Computed values

| Crystal | Space group | Method | Bulk modulus B [GPa] |
|---|---|---|---|
| Co4WMoHf6 | I4/mmm, #139 | BEEF-vdW | 163 |
| Cu2AlTlSe4 | I-4 | GGA-PBEsol | 64 |
| Ir3CuAl8 | P422, #89 | GGA-PBEsol | 128 |
| Ti2CrSiC4 | P3m1, #156 | GGA-PBEsol | 186 |
| WTa | Fd-3m, #227 | PET-OMAD-S (machine-learned potential) | 234 |
| MgCdSeTe | I212121 | r²SCAN | 44 |
| RhMgCsCl6 | P312, #149 | PET-OMAD-S (machine-learned potential) | 20 |
| TlPF6 | R-3, #148 | PET-MAD-S 1.6 (machine-learned potential) | 21 |